[PBEsol ΔSCF on r2SCAN+rVV10 geometries] Co(0001) (clean surface), surface Co atom (bonded to 9 Co, and to I of the adsorbate; level with the adsorbate-free surface's top heavy atom; one of 10 alike) beside reacted SiI4 (split into Si (on Co) and 4 × I (on Co)), adsorbed at an areal density of 1.19/nm² (remark: its lab check passed, but had no case like this; other products may be lower; about the mean of a spin-split line): ΔBE(Co 2p3/2) vs. the substrate peak = -0.19 eV
[PBEsol ΔSCF on r2SCAN+rVV10 geometries] adsorbate-free CoSi2(111) cut to expose an intact Si-Co-Si sandwich layer, surface Co atom (bonded to 7 Si, and to In of the adsorbate; 0.6 Å below the adsorbate-free surface's top heavy atom; one of 3 alike) beside reacted InMe3 (split into CH3In (on Co and Si), CH3 (on Co and Si) and CH3 (on Si)), adsorbed at an areal density of 0.91/nm² (remark: its lab check passed, but had no case like this; other products may be lower): ΔBE(Co 2p3/2) vs. the substrate peak = -0.21 eV